{"formula": "Mo(110), with half a layer of O in threefold hollows (2×1)", "case": "reacted AlMe2Cl (split into CH3AlCl (on Mo and O) and CH3 (on Mo)), coverage 0.89 per nm²", "xc": "r²SCAN on r²SCAN+rVV10 geometries", "remark": "other products may be lower", "work function (WF) of the surface with the adsorbed species [eV]": 4.55}
{"formula": "elementary step SiCl₃CH₃* → SiCl₂CH₃* + Cl* at the Co/Si-terminated (100) surface of CoSi", "xc": "optB88-vdW//rev-vdW-DF2", "remark": "the same calculation in rev-vdW-DF2 missed its lab check; an adsorbed state has a lower form, perhaps behind a barrier; DFT didn't follow the whole path", "transition-state energy relative to the adsorbed reactant [eV]": 0.37}
{"formula": "nickel disilicide (NiSi₂)", "sg": "Fm3̄m, No. 225", "case": "Ni vacancy", "xc": "r2SCAN", "point-defect relaxation volume from a 96-site supercell calculation [Å^3]": -5.8}
{"formula": "gas-phase dissociative ionization e⁻ + SiH3(dmp) → SiH2(dmp) + H⁺ + 2 e⁻", "case": "dmp: 3-dimethylaminopropyl", "xc": "B2GP-PLYP-D3(BJ)//ωB97X-D3(BJ)", "remark": "not checked against measurements", "thermodynamic threshold energy at 0 K [eV]": 17.33}
{"formula": "the reaction Ni(CO)4* → Ni(CO)3* + CO* on Al/Ni-terminated NiAl(110) precovered with 6.4 CO per nm²", "case": "0.94 nm² cell", "xc": "optB88-vdW//rev-vdW-DF2", "remark": "the same calculation in rev-vdW-DF2 missed its lab check on clean surfaces' barriers; any barrier to entering the layer is left out", "apparent activation energy relative to the gas-phase reactant [eV]": -0.03}
{"formula": "amorphous Ga2O3", "case": "one He atom, at one cell's lowest site, centred 2.44 Å from the nearest atom of the undisturbed glass, closest contact He to Ga 2.46 Å, at rest", "xc": "r²SCAN+rVV10", "remark": "a learned potential made the glass", "maximum guest harmonic frequency in the frozen-host approximation [1/cm]": 420, "rigid-host harmonic frequency ω of guest mode 2 (in descending order of frequency) [1/cm]": 300, "3rd highest harmonic vibrational wavenumber of the guest in the rigid glass [1/cm]": 210}
{"formula": "lithium niobate (LiNbO₃)", "sg": "R3c, No. 161", "case": "LiNbO₃ structure, sheared on the (0001) plane in the [11̄00] direction, all other stresses zero", "xc": "RPBE", "remark": "not checked against measurements", "critical engineering shear strain at the stress peak [%]": 10.5}
{"formula": "antipolar Pbca polymorph of Hf₀.₅Zr₀.₅O₂ co-substituted with gadolinium (12.5% of metal sites) and cerium (6.25% of metal sites) and compensated by oxygen vacancies (3.12% of oxygen sites)", "case": "unstressed, disorder represented by a single Hf₁₃Zr₁₃Gd₄Ce₂O₆₂ quasirandom cell", "xc": "r²SCAN+rVV10", "remark": "not checked against measurements; the antipolar phase is strongly distorted", "min(apc, bpc, cpc) [angstrom]": 5.123, "second-longest pseudocubic lattice parameter [angstrom]": 5.145, "maximum pseudocubic lattice parameter [angstrom]": 5.245}
{"formula": "bulk LaF₃ crystal", "sg": "P-3c1", "case": "etch reaction LaF3(s) + CH3OH(g) → LaF2(OCH3)(g) + HF(g)", "xc": "RPBE//r²SCAN+rVV10", "remark": "only r2SCAN+rVV10 has a lab check's verdict", "overall reaction energy per atom removed [eV]": 3.03}
{"formula": "β-Si3N4(0001) with 6.0 NH2 and 6.0 NH per nm²", "case": "C atom (in C6O6W; bonded to O and W; one of 5 alike) of reacted W(CO)6 (turned into C6H2NO6W (with NH2 from the slab, on Si)), coverage 0.67 per nm²", "xc": "r²SCAN on r²SCAN+rVV10 geometries", "remark": "other products may be lower", "Q_Bader of C (ground state) [e]": 0.83, "net Bader charge of the core-ionized carbon atom, core-hole charge included [e]": 0.26, "extra electrons in the adsorbate's Bader volumes with the core hole relative to the ground state (overestimate of charge transfer)": 0.12, "range of initial-state C 1s core-level shifts among like atoms (max − min) [eV]": 0.47}
{"formula": "amorphous SiO₂ with 4.1 OH/nm²", "case": "trimethylaluminium adsorbed on a full inhibitor layer of acetic acid (bound by AcOH + OH* → C2H3O2* + H2O; 3.4 per nm²), less one molecule per cell,, 1.45 nm² supercell", "xc": "transition-state theory on HSE06-D3(BJ)//r²SCAN+rVV10", "remark": "not checked against measurements; one patch of a glass that a learned potential made; the slab has a lower form; with estimated vibrations", "activation energy of non-dissociative desorption at 250 °C (Arrhenius) [eV]": 1.03, "lg(k_des/s⁻¹), molecular desorption, T = 150 °C": 6.2, "lg(k_des/s⁻¹), molecular desorption, T = 250 °C": 8.6, "lg(k_des/s⁻¹), molecular desorption, T = 350 °C": 10.2}
{"formula": "gaseous MoPhF5", "case": "name: pentafluoro(phenyl)molybdenum", "xc": "binary-encounter-Bethe (BEB) theory on Hartree-Fock orbitals with an ωB97M-V threshold", "remark": "not checked against measurements; Hartree-Fock's electronic state may differ from DFT's", "electron-impact TICS at 70 eV [Å²]": 18.0, "electron-impact TICS at 100 eV [Å²]": 18.7, "electron-impact TICS at 200 eV [Å²]": 16.3, "electron-impact TICS at 500 eV [Å²]": 10.3, "electron-impact TICS at 1000 eV [Å²]": 6.49}
{"formula": "SiO₂ on Si₀.₇₅Ge₀.₂₅(001) biaxially strained to the Si lattice constant", "case": "O atom (bonded to 1 H at 1.00 Å and 2 Si at 1.82 to 1.83 Å; bonded to the added H; at the interface) at interstitial H (charge +1; 1.0 Å into the amorphous SiO2 from the interface) in a stack", "xc": "r²SCAN ΔSCF on HSE06 geometries", "remark": "atoms' shifts narrowly missed their lab check; one small model of the interface; the alloy is an ordered stand-in", "O 1s core-level shift with respect to the mean binding energy in the interior of a-SiO₂ without the defect [eV]": 1.64}
{"formula": "SiH₂N(C(CH₃)(NCH₃))(CH₃) surface species on cobalt (0001)", "xc": "rev-vdW-DF2", "adsorbate net charge from Bader charge analysis [e]": -0.08, "work function shift on adsorption at 1 adsorbate per 0.85 nm² [eV]": -1.77, "highest harmonic vibrational frequency of the adsorbate [1/cm]": 3082}
{"formula": "amorphous InGaZnO₄", "case": "In atom (neighbours O at 2.09, 2.09, 2.15, 2.17 and 2.23 Å; nearest metal Ga at 3.20 Å; 2.42 Å from the defect) at interstitial H (charge +1; as a hydroxyl; nearest metals In at 2.4 Å, In at 2.6 Å, Ga at 2.9 Å, In at 3.0 Å and Ga at 3.1 Å)", "xc": "LAK on r²SCAN geometries", "remark": "such values missed their lab check, which had only other elements; a learned potential made the glass; the sign means little, as η is near 1", "¹¹⁵In quadrupole coupling C_Q (eQV_zz/h) [MHz]": -230, "asymmetry parameter of the nuclear quadrupole interaction": 0.93}
{"formula": "BC adsorbed on the Al/Sc-terminated Al₃Sc(111) surface", "xc": "rev-vdW-DF2", "remark": "this method missed its lab check", "ΔE_form with BH₃, CH₄ and H₂ gases as the energy reference [eV]": 0.75}
{"formula": "acetylacetone (enol) adsorbed on fluorinated monoclinic HfO2(-111), with 18.3 F per nm²", "case": "adsorbed as the whole molecule, 0.76 per square nanometre", "xc": "rev-vdW-DF2//r²SCAN+rVV10", "remark": "not checked against measurements; the surface is metastable, as it has a lower form; a bond of the surface opens", "adsorption energy, defined as E(adsorbate/surface) − E(surface) − E(free adsorbate) [eV]": -1.42}
{"formula": "Ti self-diffusion along the (112̄1)[11̄00] STGB in hcp Ti", "xc": "r2SCAN", "remark": "this method missed its lab check", "Ea along [11̄00], with any defect formation energy included [eV]": 1.90, "Ea along [112̄6̄], with any defect formation energy included [eV]": 1.90}
{"formula": "an 8-layer stack of MoSe2 in AbA BcB CaC AbA BcB CaC AbA BcB stacking", "case": "sites lettered from the bottom, anions in capitals", "xc": "r²SCAN+rVV10", "vertical distance between the adjacent surface atomic planes of layers 7 and 8, counted from the bottom [angstrom]": 3.254}
{"formula": "ZrCp(NMe2)3 adsorbed on 4H-SiC(0001), with one OH on each top Si atom", "case": "adsorbed as the whole molecule, 1.02 per square nanometre", "xc": "HSE06-D3//r²SCAN+rVV10", "remark": "not checked against measurements; an idealized termination", "adsorption energy, defined as E(adsorbate/surface) − E(surface) − E(free adsorbate) [eV]": -0.82}
{"formula": "the reaction Ru(acac)2(CO)* → Ru(acac)2* + CO* on Ru/Si-terminated CsCl-type RuSi(110)", "case": "acac: acetylacetonate", "xc": "rev-vdW-DF2", "remark": "this method missed its lab check", "transition-state energy relative to the adsorbed reactant [eV]": 1.09}
{"formula": "surface reaction Al(C₂H₅)₃Cl(ads) + TiCl₃(ads) → Al(C₂H₅)₂Cl(ads) + Ti(C₂H₅)Cl₃(ads) on Al-terminated Al₃Ti(110)", "xc": "rev-vdW-DF2", "remark": "this method puts whole depositions too far uphill", "ΔE_rxn (species adsorbed separately) [eV]": -0.67}
{"formula": "adsorbed cyclo[C(CH₂CH₃)(SiI₃)CHCHCHCH] on the Si-terminated CoSi₂(111) surface", "xc": "rev-vdW-DF2", "remark": "this method missed its lab check", "energy of adsorption (negative = exothermic) [eV]": -0.80, "formation energy referenced to gas-phase CH₄, SiH₄, HI and H₂ [eV]": 4.20}
{"formula": "chlorine at the Σ5 [001](210) symmetrical tilt grain boundary in fcc rhodium", "case": "1.24 solute atoms/nm²", "xc": "PBEsol", "remark": "the same calculation in r2SCAN missed its lab check", "segregation energy at the most favorable segregation site, referenced to the lowest-energy bulk Rh site (negative means segregation is favorable) [eV]": -1.59}
{"formula": "bixbyite In2O3", "sg": "Ia-3", "case": "N on O's site next to interstitial H, charge +1, spin 1/2, about C1 symmetry, nucleus: O with 4 In at 2.15 to 2.23 Å, 2.82 Å from the atom with the most spin", "xc": "r²SCAN on HSE06 geometries", "remark": "this charge is never the stable one; in a test radical the isotropic part was over 25% off the all-electron value", "Fermi contact hyperfine coupling a_iso of ¹⁷O [MHz]": -14.7, "anisotropic ¹⁷O hyperfine coupling constant b (A∥ = a + 2b) [MHz]": -9.19}
{"formula": "YAG garnet", "case": "Zn atom occupying an Al lattice site, substitutional on Wyckoff letter d (multiplicity 24), surrounded by 4 oxygen atoms averaging 1.77 Å away", "xc": "DD-RSH-CAM", "nearest-neighbour Zn–O distance, charge state +3 [angstrom]": 1.79, "displacement of Zn from the lattice site in charge state +3 [angstrom]": 1.44, "nearest-neighbour Zn–O distance, charge state +2 [angstrom]": 1.79, "displacement of Zn from the lattice site in charge state +2 [angstrom]": 1.05, "nearest-neighbour Zn–O distance, charge state 0 [angstrom]": 1.87, "displacement of Zn from the lattice site in charge state 0 [angstrom]": 0.20}
{"formula": "O-modified Cl:Si₀.₅Ge₀.₅(100)-(2×1) (13.1 O adsorbed per nm², initially one Cl per dimer atom)", "case": "reaction O(g) → O(surface), 1.23 nm² surface cell", "xc": "HSE06//r²SCAN+rVV10", "remark": "r2SCAN+rVV10 missed its lab check on metals; a rebuilt layer, which a real surface needn't reach; one random arrangement of the alloy", "coverage-averaged reaction energy, 0 → this coverage [eV]": -6.39}
{"formula": "gas-phase dissociative electron attachment e⁻ + TiCpF3 → TiCpF2⁻ + F", "xc": "B2GP-PLYP-D3(BJ)//ωB97X-D3(BJ)", "remark": "not checked against measurements; a ground state's spin is unsure", "thermodynamic threshold energy at 0 K [eV]": 4.89}
{"formula": "single V atom on freestanding 1T-ZrS₂ monolayer with one S vacancy in the top S layer", "case": "deposited from above, final relaxed position, 47 atoms in the periodic sheet", "xc": "HSE06+rVV10 on r²SCAN+rVV10 geometries", "remark": "the spin state depends on the k-mesh", "HOMO energy relative to the vacuum level on the atom's side [eV]": -4.95, "lowest unoccupied level relative to vacuum on the atom side [eV]": -4.61}
{"formula": "hcp Ru(10-10) with an ordered adlayer of one H atom per primitive surface cell", "case": "cut with its top layer 0.78 Å above the next, primitive surface cell", "xc": "r2SCAN", "remark": "not checked against measurements; the layer's order was imposed; the layer has no moiré or disorder to scatter from", "interband reflection fraction for electrons": 0.47}
{"formula": "MoCl₅(a) + H(a) → MoCl₄(a) + HCl(a) on Mo₅Si₃(110) (Si-terminated)", "xc": "r²SCAN+rVV10//rev-vdW-DF2", "remark": "this method puts whole depositions too far uphill; a bond is so stretched that an adsorbate may be little more than its pieces", "ΔE_rxn (species adsorbed separately) [eV]": 0.90}
{"formula": "dual cation-doped m-ZrO₂ (P21/c) with Y on 3.12% and Sc on 3.12% of cation sites and charge-compensating vacancies on 1.56% of O sites", "case": "unstressed, disorder represented by a single Zr₃₀YScO₆₃ quasirandom cell", "xc": "LDA", "remark": "not checked against measurements", "energy referenced to the polar Pca21 structure [meV per formula unit]": -35.5}